crystal  space group  case  theory  result
Ga3AlAsSb3  P3m1  ε_[11-20] = -3%, uniaxial  r²SCAN+SOC  density of states within about 0.2 eV of the Fermi level 0.018 states/eV per atom; energy relative to the unstrained cell 7.535 meV/atom; uniaxial stress, positive in tension -2.985 GPa
MgTiGa2  P4/mmm  -  MS2  density of states within about 0.2 eV of the Fermi level 0.365 states/eV per atom; mean Fermi velocity 5.457 10⁵ m/s
WCu2Ag  P4/mmm  -  optB88-vdW  density of states within about 0.2 eV of the Fermi level 0.561 states/eV per atom; mean Fermi velocity 4.660 10⁵ m/s
AuSn2  Fm-3m  -  DFT-HSE06  density of states within about 0.2 eV of the Fermi level 0.488 states/eV per atom
Ag2LaAs2  P-3m1  with the lattice vectors of Mg2LaAs2  DFT-HSE06  density of states within about 0.2 eV of the Fermi level 0.483 states/eV per atom
YScB4  Immm  -  DFT-PBEsol  density of states within about 0.2 eV of the Fermi level 0.329 states/eV per atom; shear modulus (Hill average) 175.8 GPa; Young's modulus (Hill average) 399.9 GPa; Drude plasma energy (mean over directions) 5.237 eV; resistivity times mean free path, ρλ (mean over directions) 10.74 10⁻¹⁶ Ω m²; Poisson's ratio (Hill average) 0.138
Zr3MoRh2  P4/mmm  -  DFT (LDA)  density of states within about 0.2 eV of the Fermi level 0.677 states/eV per atom
A15 Ta3Au  -  ε_[001] = +0.5%, uniaxial  DFT-PBEsol  density of states within about 0.2 eV of the Fermi level 1.471 states/eV per atom; energy relative to the unstrained cell 0.456 meV/atom; uniaxial stress, positive in tension 1.752 GPa